Calculated properties

formula  symmetry  case  functional  change in cell volume [%]
AgPd6AuSn4  P-3m1  at a pressure of 6 GPa  PBE  -4.334
AuAg2CuIn  R3m  at a pressure of 6 GPa  r2SCAN  -5.038
In2Al3P2As3  R3m  at a pressure of 4 GPa  r2SCAN  -4.842
PbSiAs2  R3m  at 1.5 GPa  r2SCAN+D3(BJ)  -5.673
ThBi2  P4/nmm  at 4 GPa  r2SCAN  -5.155
ZrNb4VN6  P3m1  at a pressure of 12 GPa  PBEsol  -3.415
GaBN2  R3m  at a pressure of 5 GPa  r2SCAN  -1.931
TiAl  P-6m2  at 8 GPa  PBEsol  -6.242
AlBN2  P-3m1  at 2 GPa  PBE+D3(BJ)  -6.368
Ag4CuAl5  P-6m2  at a pressure of 4.5 GPa  PBEsol  -3.661
Cd2Bi  P63/mmc  at a pressure of 3 GPa  PBE  -5.850
InBN2  R3m  at 5 GPa  PBEsol  -2.683